Simulation summary

Boltzmann equation in r²SCAN run on Sr₃P₄ (space group No. 43) finished: share of the lattice thermal conductivity that is tunnelling between modes at 300 K by the Boltzmann equation in r2SCAN = 6.38 %, ratio of the best direction's lattice thermal conductivity to the worst's at 300 K by the Boltzmann equation in r2SCAN = 1.27, lattice thermal conductivity in its worst direction at 300 K by the Boltzmann equation in r2SCAN = 2.03 W/(m K), mean width of the phonons, as a share of their frequency, at 300 K by the Boltzmann equation in r2SCAN = 2.24 %, mean lattice thermal conductivity at 300 K by the Boltzmann equation in r2SCAN = 2.33 W/(m K)